DFT results

[a learned potential, on slabs that it relaxed and DFT didn't] CuB2O4 (space group P2_1/c): weighted surface energy ⟨γ⟩ from the Wulff construction (slabs optimised with an ML potential, not with DFT) = 0.65 J m⁻², area fraction of the dominant facet family in the Wulff shape (MLIP-relaxed slabs, no DFT relaxation) = 46 %, equilibrium crystal shape (ECS) flatness (slabs relaxed by ML potential, not DFT) = 1.5, Wulff shape elongation (MLIP-relaxed slabs, no DFT relaxation) = 1.1, Wulff particle sphericity Ψ (surface slabs relaxed by a machine-learning force field, not DFT) = 0.87
[a learned potential, on slabs that it relaxed and DFT didn't] ReBaAsO7 (space group P2_1): weighted surface energy ⟨γ⟩ from the Wulff construction (slabs optimised with an ML potential, not with DFT) = 0.49 J m⁻², area fraction of the dominant facet family in the Wulff shape (MLIP-relaxed slabs, no DFT relaxation) = 34 %, equilibrium crystal shape (ECS) flatness (slabs relaxed by ML potential, not DFT) = 1.22, Wulff shape elongation (MLIP-relaxed slabs, no DFT relaxation) = 1.19, Wulff particle sphericity Ψ (surface slabs relaxed by a machine-learning force field, not DFT) = 0.87